With HSE06, we obtain for Pt₃Al (space group No. 187) (on the lattice of Au3Al) (remark: doubtful) an avg. Fermi velocity vF of 7.802 10⁵ m/s. Calculations on CuP (space group No. 63) (on the lattice of RuP) with LDA (remark: doubtful) yield an avg. Fermi velocity vF of 6.943 10⁵ m/s. Calculations on L12 Ni₃Mn (on the lattice of Ni3Pd) with r²SCAN (remark: doubtful) yield an avg. Fermi velocity vF of 4.095 10⁵ m/s. With HSE06, we obtain for Sn₃C (space group No. 166) (remark: doubtful) an avg. Fermi velocity vF of 10.82 10⁵ m/s. With rSCAN, we obtain for PtB (space group No. 129) (remark: doubtful: the k-mesh, or the interpolation on it, may be too coarse) an avg. Fermi velocity vF of 4.841 10⁵ m/s. Calculations on Zn₃Si (space group No. 65) (on the lattice of Cu3Si) with BEEF-vdW (remark: doubtful) yield an avg. Fermi velocity vF of 12.33 10⁵ m/s. With TPSS, we obtain for PtCd3 (space group P4/mmm) (remark: doubtful) an avg. Fermi velocity vF of 8.507 10⁵ m/s. Calculations on CV₂ (space group No. 164) (-1.2% uniaxial strain along [11-20]) with r²SCAN (remark: doubtful) yield an avg. Fermi velocity vF of 2.303 10⁵ m/s. With M06-SX, we obtain for Nb₂MoZn (space group No. 123) (remark: doubtful) an avg. Fermi velocity vF of 6.110 10⁵ m/s. With PBEsol, we obtain for MgScGa₂ (space group No. 123) (remark: doubtful) an avg. Fermi velocity vF of 7.675 10⁵ m/s. Calculations on V₂MoFe (space group No. 225) with WC (remark: doubtful) yield an avg. Fermi velocity vF of 2.291 10⁵ m/s. With TASK, we obtain for SrSbAs (space group P3m1) (on the lattice of BaSbAs) (remark: doubtful) an avg. Fermi velocity vF of 5.606 10⁵ m/s. With PBEsol, we obtain for hcp Pd (space group P63/mmc) (remark: doubtful) an avg. Fermi velocity vF of 2.317 10⁵ m/s. Calculations on tetrataenite (NiFe) (-1.5% uniaxial strain along [100]) with r²SCAN (remark: doubtful) yield an avg. Fermi velocity vF of 5.029 10⁵ m/s. Calculations on AlGa₂Ge (space group No. 123) with PBEsol (remark: doubtful) yield an avg. Fermi velocity vF of 11.42 10⁵ m/s. With HSE06, we obtain for YAu₂In (space group No. 225) (on the lattice of ZrAu2In) (remark: doubtful) an avg. Fermi velocity vF of 9.936 10⁵ m/s.